monoclinic Ac₃LiO₉V₂ in C2, No. 5 | r2SCAN+U | volume 12.2 Å³/atom
monoclinic O₆PuRhSr₂ in P2₁/c, No. 14 | DFT (r2SCAN) | volume 13.6 Å³/atom
VS in P63/mmc | DFT (r2SCAN) | largest spin moment within a sphere 2.22 μB | best other order less best altermagnet -163 meV per magnetic atom
monoclinic Cu₂Ni₃Se₈ in C2/m, No. 12 | DFT (r2SCAN) | interband ε2 (0.5 eV) 66 | interband ε2 (0.75 eV) 49 | interband ε2 (1 eV) 39 | interband ε2 (1.25 eV) 28 | interband ε2 (1.5 eV) 23 | interband ε2 (2 eV) 19
monoclinic C₆H₆ClNO₂ in P2₁/c, No. 14 | r2SCAN+rVV10 | electrons per atom (filled shells, C 2p) 2.6 | band centre from the valence band top (filled shells, C 2p) -5.44 eV | electrons per atom (filled shells, H 1s) 0.6 | band centre from the valence band top (filled shells, H 1s) -6.15 eV | electrons per atom (filled shells, O 2p) 4.4 | band centre from the valence band top (filled shells, O 2p) -4.05 eV
monoclinic CaNbO₈P₂ in C2/m, No. 12 | DFT (r2SCAN) | mean Bader basin volume (Ca) 12.6 Å³ | mean Bader basin volume (Nb) 10.5 Å³ | mean Bader basin volume (P) 2.8 Å³ | mean Bader basin volume (O) 15.6 Å³
monoclinic AuGa₈Zn₂ in C2/m, No. 12 | DFT (r2SCAN) | interband ε2 (0.5 eV) 128 | interband ε2 (0.75 eV) 90 | interband ε2 (1 eV) 71 | interband ε2 (1.25 eV) 54 | interband ε2 (1.5 eV) 46 | interband ε2 (2 eV) 32
Sc2IrZn16 in R3m | DFT (r2SCAN) | electrons per atom (filled shells, Sc 3d) 2.3 | band centre from the Fermi level (filled shells, Sc 3d) -1.67 eV | electrons per atom (filled shells, Ir 5d) 8.6 | band centre from the Fermi level (filled shells, Ir 5d) -2.61 eV | electrons per atom (filled shells, Zn 3d) 10 | band centre from the Fermi level (filled shells, Zn 3d) -7.82 eV
monoclinic BiS₂Sc in P2/c, No. 13 | r2SCAN+rVV10 | nearest neighbours (Sc–S) 2.55 Å | nearest neighbours (Bi–S) 2.77 Å
tetragonal GaMg₂P₂Ru₅ in P4/mbm, No. 127 | DFT (r2SCAN) (remark: metallic, and in good metals electrons carry most of the heat) | bulk over shear modulus 2.01 | longitudinal sound speed 6.29 km/s | transverse sound speed 3.44 km/s | mean sound speed 3.83 km/s | Debye temperature 471 K | minimum lattice thermal conductivity 1.2 W/(m K)
monoclinic Cu₃K₃Nb₂Se₈ in C2/c, No. 15 | r2SCAN+rVV10 | electron density of states mass 5.9 m_e | effective density of conduction states at 300 K 3.6e+20 per cm³ | distance to the next conduction band 0.00 eV | hole mass 2.4 m_e | hole density of states mass 4.7 m_e | effective density of valence states at 300 K 2.5e+20 per cm³
cubic AgAuCaY in F-43m, No. 216 | DFT (r2SCAN) | interband ε2 (0.5 eV) 75 | interband ε2 (0.75 eV) 21 | interband ε2 (1 eV) 8.8 | interband ε2 (1.25 eV) 4.7 | interband ε2 (1.5 eV) 3.9 | interband ε2 (2 eV) 3.6
La2NiPd3Ga2 in P3m1 | DFT (r2SCAN) | electrons per atom (filled shells, Pd 4d) 9.2 | band centre from the Fermi level (filled shells, Pd 4d) -3.52 eV | electrons per atom (filled shells, Ga 4s) 1.2 | band centre from the Fermi level (filled shells, Ga 4s) -6.92 eV | electrons per atom (filled shells, Ga 4p) 2.2 | band centre from the Fermi level (filled shells, Ga 4p) -2.83 eV
tetragonal Ir₃NiSi₂ in P-4m2, No. 115 | DFT (r2SCAN) | volume 14.2 Å³/atom
monoclinic Mo₅Zr in C2/m, No. 12 | DFT (r2SCAN) | states at the Fermi level 0.49 per eV per atom
hexagonal RhSc₆Se₂ in P-62m, No. 189 | DFT (r2SCAN) | density 4.89 g/cm³
cubic CrF₇Li₄ in F-43m, No. 216 | r2SCAN+U | volume 11.6 Å³/atom
orthorhombic Mo₂Si₆Ti in C222, No. 21 | DFT (r2SCAN) | reflectance (450 nm) 51 % | reflectance (550 nm) 51 % | reflectance (633 nm) 52 % | reflectance (650 nm) 52 %
monoclinic AlFe₅ in C2/m, No. 12 | DFT (r2SCAN) | site moments (Al) -0.15 μB
monoclinic Sb₃ScY₂ in C2/m, No. 12 | r2SCAN+rVV10 | colour CIELAB (L*) 70 | colour CIELAB (a*) 1 | colour CIELAB (b*) 1 | colour CIELAB (C*) 1
trigonal Cl₉Cr₂KRb₃ in P-3m1, No. 164 | r2SCAN+U+rVV10 shifted to the HSE06 gap | refractive index at long wavelengths 2.47 | electronic permittivity 6.09 | refractive index at 589 nm 1.47 | birefringence at long wavelengths 1.385 | birefringence at 589 nm 0.812 | onset of direct absorption at 1 per μm 0.56 eV
Tl3Y2PuS6 in C2/m | r2SCAN+rVV10 | energy above hull 0.0 meV/atom | cohesive energy 4.82 eV/atom | density 6.50 g/cm³ | formation energy with spin-orbit coupling -1.618 eV/atom
hexagonal Cs₂KSb in P6₃/mmc, No. 194 | r2SCAN+rVV10 | volume 49.3 Å³/atom
C12H17N3O2S in Pc | hybrid DFT (HSE06) | calculated band gap 4.46 eV